Calculated properties

Compound  Symmetry  System  Theory  Remark  Result
CuAu-ordered Ga0.5Al0.5As  -  Ru(i), ordered phase of the alloy  DD-RSH-CAM  a lower state may be missing; this method missed its lab check on levels  emission width at 300 K (electron capture at charge +1) 0.26 eV
α-Al2O3  R-3c  Mg on Al's site  DFT-HSE06  a lower state may be missing; not checked against measurements  emission width at 300 K (electron capture at charge 0) 0.80 eV
ordered Sc0.125Al0.875N  Cm  Ni(Sc), ordered phase of the alloy  DD-RSH-CAM  this method missed its lab check on levels  emission width at 300 K (electron capture at charge 0) 0.67 eV
YAl3N4  Cm  Mo(Y), ordered phase of the alloy  DD-RSH-CAM  -  emission width at 300 K (hole capture at charge +1) 0.61 eV
rhombohedral AlF3  -  Ru(Al)  DFT-HSE06  -  emission width at 300 K (hole capture at charge -1) 0.79 eV
wurtzite AlN  P63mc  Ag on Al's site  DD-RSH-CAM  -  emission width at 300 K (electron capture at charge -1) 0.55 eV
4H-SiC  -  Ir(Si), 2b site, CN = 4 (C), d_avg = 1.89 Å  DD-RSH-CAM  -  emission width at 300 K (hole capture at charge 0) 0.39 eV
LiNbO3-type LiTaO3  -  W(i)  DFT-HSE06  a lower state may be missing; an unsure finite-size correction; the guest may have taken a host atom's site; this method missed its lab check on levels  emission width at 300 K (hole capture at charge +5) 0.76 eV
rutile SnO2  P4_2/mnm  Ti(i)  DD-RSH-CAM  a lower state may be missing; this method missed its lab check on levels  emission width at 300 K (hole capture at charge +3) 0.76 eV
rutile TiO2  -  P(Ti)  DFT-HSE06  this method missed its lab check on levels  emission width at 300 K (hole capture at charge 0) 0.67 eV
ZrO2  Pca21  interstitial Ni  DFT-HSE06  a lower state may be missing; this method missed its lab check on levels  emission width at 300 K (hole capture at charge +1) 0.73 eV
tetragonal BaTiO3  P4mm  Si(Ba)  DFT-HSE06  the perfect host is probably unstable at 0 K  emission width at 300 K (hole capture at charge +1) 0.81 eV
FeSi-type RuSi  P213  interstitial Al  DFT-HSE06  an unsure finite-size correction; a lower state may be missing; a less sure level; this method missed its lab check on levels  emission width at 300 K (electron capture at charge +3) 0.15 eV
zinc-blende AlP  F-43m  interstitial Ta  DD-RSH-CAM  a lower state may be missing; this method missed its lab check on levels  emission width at 300 K (hole capture at charge +1) 0.26 eV
zinc-blende GaP  F-43m  Hf(Ga)  DD-RSH-CAM  this method missed its lab check on levels  emission width at 300 K (hole capture at charge 0) 0.21 eV
bixbyite In2O3  Ia-3  Re(In), Wyckoff 24d, CN = 6 (O), d_avg = 2.19 Å  DD-RSH-CAM  a lower state may be missing  emission width at 300 K (hole capture at charge +2) 0.72 eV
macedonite (PbTiO3)  -  As(Pb)  DFT-HSE06  this method missed its lab check on levels  emission width at 300 K (hole capture at charge 0) 0.65 eV
sinoite (Si2ON2)  -  W(Si)  DD-RSH-CAM  -  emission width at 300 K (electron capture at charge +1) 0.80 eV
cubic diamond (C)  -  S(C)  DFT-HSE06  -  emission width at 300 K (electron capture at charge +2) 0.47 eV
cubic Y2O3  Ia-3  Mo(Y), at the 8a Wyckoff position with 6 O nearest neighbours, average distance 2.28 Å  DD-RSH-CAM  -  emission width at 300 K (electron capture at charge +2) 0.76 eV
Dy2O3  Ia-3  Ca(Dy), at the 8a Wyckoff position with 6 O nearest neighbours, average distance 2.28 Å  DFT-HSE06  a lower state may be missing; a charge may not be stable; not checked against measurements  emission width at 300 K (electron capture at charge 0) 0.63 eV
HfZrO4  P21  S on O's site, an ordered alloy, on the 2a site with 2 Zr + 1 Hf + 1 O neighbours at a mean 2.21 Å  DD-RSH-CAM  a charge may not be stable  emission width at 300 K (hole capture at charge -1) 0.56 eV
zinc-blende GaAs  F-43m  Cr(Ga)  DD-RSH-CAM  may be too deep; this method missed its lab check on levels  emission width at 300 K (electron capture at charge 0) 0.23 eV
m-HfO2  -  Li(i)  DD-RSH-CAM  a lower state may be missing; the carriers may be the host's own; this method missed its lab check on levels  emission width at 300 K (hole capture at charge 0) 0.65 eV